DFT (r2SCAN) run on triclinic ZrHf3Ba4S12 [P-1], under uniaxial strain of -2% in the [001] direction finished: strain energy = 3.924 meV/atom, axial stress under uniaxial loading (tensile positive) = -2.551 GPa